Simulation summary

formula	symmetry	case	method	result
(001)-oriented Al₆Ga₁₁ZnNi₁₈ surface	Pm	slab: large	r2SCAN	adsorption energy E_ads of H at the r2SCAN level -0.45 eV; adsorption energy E_ads of Cl at the r2SCAN level -1.09 eV; difference in adsorption energies (H minus Cl) at the r²SCAN level 0.63 eV
CdCuAgSiSe₄	I4̄	-	r2SCAN	signed distance to the hull of all other phases (positive above) 0 meV/atom; E_coh per atom 3.29 eV/atom